DFT results

Crystal	Case	Method	Remark	net sheet charge density of the lower Cu (Bader partitioning) [e/nm²]	Electrons lost per unit area by the TiN (Bader analysis, negative if gained) [e/nm²]	net Bader charge of the upper Cu normalised to interface area [e/nm²]
fcc-Cu(111)/melt-quenched-TiN/fcc-Cu(111) stack with a barrier of about 5 Å	selected as lowest-energy of 3 small samples, stacking from the bottom, close-packed rows parallel, aligned leads	r²SCAN	a learned potential made the glass; the film has reacted with the leads	-2.7	2.5	0.2